Compound	Space group	Case	Method	Result
SnGe7Se5Te3	Pm	+1.5% biaxial strain in the (001) plane	rev-vdW-DF2	E_strain 3.024 meV atom⁻¹; average in-plane stress (tensile positive) 1.264 GPa
zinc-blende SiGe	-	+1.5% biaxial strain parallel to (001), zero out-of-plane strain	GFN1-xTB (tight binding)	E_strain 5.324 meV atom⁻¹; average in-plane stress (tensile positive) 2.346 GPa
GaInPSb	R3m	-0.8% [0001] uniaxial strain	revPBE+D3	E_strain 0.595 meV atom⁻¹; uniaxial stress σ (positive in tension) -0.841 GPa
NbWIr₆	P6̄m2	-2% [0001] uniaxial strain	CHGNet 0.3.0 (machine-learned potential)	E_strain 3.159 meV atom⁻¹; uniaxial stress σ (positive in tension) -3.472 GPa
Zn2SnGeO6	R3	-1.6% biaxial strain in the (0001) plane	GGA-PBEsol	E_strain 7.117 meV atom⁻¹; average in-plane stress (tensile positive) -6.635 GPa
Ba₃CdF₈	Pm	+2.4% [100] uniaxial strain	SevenNet-l3i5 (machine-learned potential)	E_strain 1.686 meV atom⁻¹; uniaxial stress σ (positive in tension) 1.222 GPa
cubic ZnS	-	-1% [111] uniaxial strain	GGA-PBEsol	E_strain 0.810 meV atom⁻¹; uniaxial stress σ (positive in tension) -1.215 GPa
Hf2WMo3N6	P3m1	-1.5% biaxial strain in the (0001) plane	PET-OMAD-S (machine-learned potential)	E_strain 7.554 meV atom⁻¹; average in-plane stress (tensile positive) -8.177 GPa